Simulation summary

A sheet of As2Te3 was studied in r2SCAN, where its lowest zone-center optical phonon frequency (negative if imaginary) equals 29.89 cm-1.

AuAlCl4 (C2/m, #12) was studied in PET-OMAD-S+D3(BJ) (machine-learned potential), where its lowest zone-center optical phonon frequency (negative if imaginary) equals -50.04 cm-1.

Pb3SeTe2 (P-3m1, #164) was studied in optB88-vdW, where its lowest zone-center optical phonon frequency (negative if imaginary) equals 37.36 cm-1.

beta-SbO2 ([100] axis strained uniaxially by +3%) was studied in PBE+D4, where its lowest zone-center optical phonon frequency (negative if imaginary) equals 77.17 cm-1.

Within rev-vdW-DF2, alpha-SnO (P4/nmm, #129) (biaxially strained by +2.4% in the (001) plane) is found to have a lowest zone-center optical phonon frequency (negative if imaginary) of 105.5 cm-1.

Within PBE, L10 NiFe (uniaxially strained by +1.5% along [001], zero transverse strain) is found to have a lowest zone-center optical phonon frequency (negative if imaginary) of 192.7 cm-1.

BaLa3As3S (P-6m2, #187) was studied in MACE-MPA-0 (machine-learned potential), where its lowest zone-center optical phonon frequency (negative if imaginary) equals 45.92 cm-1.

GaAl4P4As (R3m, #160) was studied in r2SCAN+D4, where its lowest zone-center optical phonon frequency (negative if imaginary) equals 60.58 cm-1, its mean electronic dielectric constant ε∞ equals 7.877, its isotropically averaged refractive index n(λ → ∞) equals 2.807 and its double refraction (ne − no) equals -0.007.

CoNi2Cu3Sn2 (Pm) was studied in MACE-MPA-0 (machine-learned potential), where its lowest zone-center optical phonon frequency (negative if imaginary) equals 77.07 cm-1.

Within PBEsol, hexagonal-diamond Ge (P6_3/mmc, #194) is found to have a lowest zone-center optical phonon frequency (negative if imaginary) of 48.46 cm-1.

Within PBE, ordered Sn0.5Si0.5O2 (P6_3mc, #186) is found to have a lowest zone-center optical phonon frequency (negative if imaginary) of -145.7 cm-1.

Within PET-OMat-S (machine-learned potential), TlGaPAs (P3m1) is found to have a lowest zone-center optical phonon frequency (negative if imaginary) of 38.74 cm-1.

Bi2TaSbO8 (Cm, #8) was studied in SevenNet-0 (machine-learned potential), where its lowest zone-center optical phonon frequency (negative if imaginary) equals 35.22 cm-1.

Within rev-vdW-DF2, half-Heusler TiNiSn ((001)-plane biaxial strain: +2.25%, cell clamped out of plane) is found to have a lowest zone-center optical phonon frequency (negative if imaginary) of 195.1 cm-1.

2H delafossite CuAlO2 (biaxially strained by -1.2% in the (0001) plane) was studied in PBE, where its lowest zone-center optical phonon frequency (negative if imaginary) equals 76.21 cm-1.

MgZnSe2 (P3m1) was studied in SevenNet-0 (machine-learned potential), where its lowest zone-center optical phonon frequency (negative if imaginary) equals 58.11 cm-1.

Pb2HfZrO6 (I4/m, #87) was studied in SevenNet-0 (machine-learned potential), where its lowest zone-center optical phonon frequency (negative if imaginary) equals -89.02 cm-1.

SrCaSn2O6 (I-42m, #121) was studied in MACE-MPA-0 (machine-learned potential), where its lowest zone-center optical phonon frequency (negative if imaginary) equals -136.9 cm-1.

LuCrO3 (Pnma) (at 3 GPa) was studied in PET-OMat-S+D3(BJ) (machine-learned potential) (remark: not the ground state), where its lowest zone-center optical phonon frequency (negative if imaginary) equals 77.91 cm-1.

A sheet of MoSeTe was studied in PBE, where its lowest zone-center optical phonon frequency (negative if imaginary) equals 133.1 cm-1.

Within vdW-DF-cx, Te-I is found to have a lowest zone-center optical phonon frequency (negative if imaginary) of 80.30 cm-1.

IrCo3Si4 (R3, #146) was studied in GFN1-xTB (tight binding), where its lowest zone-center optical phonon frequency (negative if imaginary) equals 123.4 cm-1.

γ-Ge3N4 (Fd-3m, #227) (biaxially strained by +1.5% in the (001) plane) was studied in PET-MAD-S 1.6 (machine-learned potential), where its lowest zone-center optical phonon frequency (negative if imaginary) equals 138.1 cm-1.

Within GFN1-xTB (tight binding), Mo3ReS5Se3 (Pm, #6) (remark: doubtful: it relaxed to a cell whose proportions differ from the given one's by over 8%) is found to have a lowest zone-center optical phonon frequency (negative if imaginary) of 15.92 cm-1.

SnSi3 (P3m1) (-1.6% uniaxial strain along [11-20]) was studied in LDA, where its lowest zone-center optical phonon frequency (negative if imaginary) equals 64.36 cm-1.

CaScFe4 (F-43m, #216) was studied in MACE-MPA-0 (machine-learned potential), where its lowest zone-center optical phonon frequency (negative if imaginary) equals 145.2 cm-1.

Within PBE, Li2PtGa (F-43m, #216) is found to have a lowest zone-center optical phonon frequency (negative if imaginary) of 143.5 cm-1.

Mg3SSe2 (Imm2, #44) was studied in PET-MAD-S 1.6 (machine-learned potential), where its lowest zone-center optical phonon frequency (negative if imaginary) equals 76.57 cm-1.

Within PET-OMat-S+D3(BJ) (machine-learned potential), In2AlPAs2 (I-4m2, #119) is found to have a lowest zone-center optical phonon frequency (negative if imaginary) of 55.89 cm-1.

Within PET-OMAD-S+D3(BJ) (machine-learned potential), Cu2InAlO4 (P-3m1, #164) (biaxially strained by +1% in the (10-10) plane) is found to have a lowest zone-center optical phonon frequency (negative if imaginary) of 46.01 cm-1.

A sheet of NiBr2 was studied in PBE, where its lowest zone-center optical phonon frequency (negative if imaginary) equals 98.40 cm-1.

Within PBE, KYS2 (R-3m, #166) ((0001)-plane biaxial strain: +3%, cell clamped out of plane) is found to have a lowest zone-center optical phonon frequency (negative if imaginary) of 87.90 cm-1, a mean electronic dielectric constant ε∞ of 4.665, an isotropically averaged refractive index n(λ → ∞) of 2.160 and a double refraction (ne − no) of -0.296.